First-principles data

Within r2SCAN+rVV10 on r2SCAN geometries, one impact of a neutral 50 eV Kr atom on clean Si(100) surface with the p(2×2) buckled-dimer reconstruction (snapshot at peak force on a projectile launched straight down at a 0 K slab, toward a spot 0.1 Å from the highest Si atom, on a line 0.10 Å from a top Si and 1.82 Å from another Si 1.4 Å below the top) (remark: not checked against measurements; one trajectory, not a mean) is found to have a potential energy (relative to the slab at rest and the projectile far away) of 11.82 eV.
Within r2SCAN+rVV10 on r2SCAN geometries, one impact of a neutral 5 eV O atom on bare (0001) surface of β-Si3N4 in a reconstructed form (incident along the normal, aimed at a point 0.1 Å from the highest Si atom, on a line that passes 0.10 Å from Si 0.6 Å below the top and 1.66 Å from N at the top, slab at 0 K, at the moment of the greatest force on the projectile) (remark: not checked against measurements; one trajectory, not a mean) is found to have a potential energy (relative to the slab at rest and the projectile far away) of 3.33 eV.